Simulation summary

In the lab, SiS2 (Ibam) shows a formation enthalpy of -250.6 kJ/mol, or -0.8658 eV/atom (298 K).
Task: estimate the rVV10 result for SiS2 [No. 14].
Answer: formation energy from the elements -0.75 eV atom⁻¹

Task: estimate the GGA-PBEsol result for Fe3Ga2Ge4 [No. 63].
Answer: formation energy from the elements -0.16 eV atom⁻¹

Task: estimate the r²SCAN+rVV10 result for Pd3NiS8 [R-3m] (remark: doubtful: it includes the strain energy of another functional's geometry).
Answer: formation energy from the elements -0.32 eV atom⁻¹

Q: What does HSE give for Zr2Ni3 [No. 64]?
A: The formation energy from the elements is -0.32 eV atom⁻¹.

Task: estimate the optB88-vdW result for Pd6AlIn [Fm-3m].
Answer: formation energy from the elements -0.49 eV atom⁻¹

Task: estimate the GGA-PBEsol result for Sn3Si6C [Imm2].
Answer: formation energy from the elements 0.35 eV atom⁻¹

Task: estimate the PET-OMat-S (machine-learned potential) result for BaSr3Mg4Ag4 [No. 38].
Answer: formation energy from the elements -0.24 eV atom⁻¹

Q: What does HSE give for Ba3Pd2Cu2 [C2/m] (remark: doubtful: it includes the strain energy of another functional's geometry)?
A: The formation energy from the elements is -0.38 eV atom⁻¹.

Q: What does PET-OMat-S (machine-learned potential) give for Ag2Au6InSb [C2]?
A: The formation energy from the elements is -0.06 eV atom⁻¹.

Q: What does r²SCAN give for K4AuCuAs2 [No. 12]?
A: The formation energy from the elements is -0.55 eV atom⁻¹.

Q: What does PBEsol+D3(BJ) give for Cs2TlSb [No. 44] (remark: doubtful: it includes the strain energy of another functional's geometry)?
A: The formation energy from the elements is -0.33 eV atom⁻¹.

Task: estimate the vdW-DF-cx result for WReS4 [Pmmn] (remark: doubtful: it includes the strain energy of another functional's geometry).
Answer: formation energy from the elements -0.77 eV atom⁻¹

Q: What does GGA-PBEsol give for SrCa2Zn9 [No. 166]?
A: The formation energy from the elements is -0.25 eV atom⁻¹.

Task: estimate the GGA-PBEsol result for Sc4InGeC2 [No. 187].
Answer: formation energy from the elements -0.66 eV atom⁻¹

Task: estimate the r²SCAN+D4 result for CsBrClF [P63mc] (remark: doubtful: it includes the strain energy of another functional's geometry).
Answer: formation energy from the elements -1.63 eV atom⁻¹

Experiment gives Mg3La (Fm-3m) a formation enthalpy of -12.9 kcal/mol, or -0.14 eV/atom (298 K).
Task: estimate the r²SCAN result for Mg3La [No. 194].
Answer: formation energy from the elements -0.10 eV atom⁻¹